DFT results

We ran r²SCAN, from the Fermi surface on PtGe2 [Pnnm] and found that its ⟨ωp⟩ is 4.36 eV.

We ran r²SCAN, from the Fermi surface on Na7CN2 [P4/mmm] and found that its ⟨ωp⟩ is 3.85 eV.